Calculated properties

formula	space group	case	functional	result
cubic BaMgAgBi intermetallic	F-43m	-	WC	formation enthalpy -0.32 eV per atom
NbCoMo4	Cmm2	+2.4% biaxial strain in the (001) plane	PBEsol	lowest q = 0 optical phonon frequency ν_opt (minus sign if imaginary) -59.72 cm⁻¹